Cd5 O1 Te4 (I-4m2, #119)
functional: SevenNet-0+D3(BJ) (machine-learned potential)
remark: doubtful: it relaxed to a cell whose proportions differ from the given one's by over 8%
mean atomic volume: 30.1 A^3/atom

Ta2WN3 (P3), -1.5% biaxial strain in the (0001) plane
functional: r2SCAN meta-GGA
lattice strain Δd/d_0 of the (0001) planes: 0.984 %

Hf1 O4 Zr1 (I4_1/a, #88), +1% biaxial strain in the (001) plane
functional: r2SCAN meta-GGA
computed min. direct gap: 4.746 eV

Y3Au2Cd3 (P-62m)
functional: DFT (PBEsol)
mean atomic volume: 23.2 A^3/atom

Ni1 O8 Sb2 Ti1 (Cmmm, #65)
functional: SevenNet-0 (machine-learned potential)
remark: without LO-TO splitting
ω_max(Γ): 722 cm-1

Co1 Cu2 Ga1 Sc4 (R-3m, #166), +2.4% biaxial strain in the (10-10) plane
functional: SG4
N(E) within ~0.2 eV of E_F: 0.643 states/eV per atom

Cs1 Sb1 Sn1 (P6_3mc, #186)
functional: r²SCAN0
computed bandgap energy: 1.15 eV

Fe1 Ti4 Zn1 (P4/mmm, #123)
functional: MACE-MPA-0 (machine-learned potential)
E_form: -0.20 eV atom⁻¹

Co3 Ni1 Pt1 (R3m, #160), -0.75% uniaxial strain along [010]
functional: HSEsol
mean atomic volume: 12.4 A^3/atom

Co1 Ni1 Ru2 Si4 Sr4 (C2, #5)
functional: optPBE-vdW
remark: doubtful: it includes the strain energy of another functional's geometry
total energy with respect to the I-42m-ordered phase: 5.768 meV per atom

Ag2 Cl6 Sn1 (R-3, #148), -3% biaxial strain in the (0001) plane, other dimensions held
functional: rev-vdW-DF2
remark: doubtful
hole effective mass (harmonic mean over directions): 1.649 mₑ

B2 La1 Ti2 (I4/mmm, #139)
functional: DFT (PBEsol)
E_form: -0.11 eV atom⁻¹